First-principles data

Ge2SnPbC2 (Pmm2), SL with (m, n) = (2, 2); DFT-PBEsol (remark: doubtful: the cells may differ in a second way, such as a distortion that only some of them made, so their differences needn't come from the stated change); density 7.032 g/cm³; mean distance to the nearest neighbour 2.084 Å; lattice constant a 3.391 Å; lattice constant b 3.416 Å; lattice constant c 20.19 Å; mean distance from Sn to its 2 nearest neighbours 2.159 Å
BaZnO2 (barium zincate) (R-3m); RS-DDH; onset of strong absorption (10 per μm) 5.836 eV; reflectance at 589 nm 6.871 %; refractive index at 589 nm 1.710; extinction coefficient at 589 nm 0.000; refractive index at 193 nm 2.097; extinction coefficient at 193 nm 0.509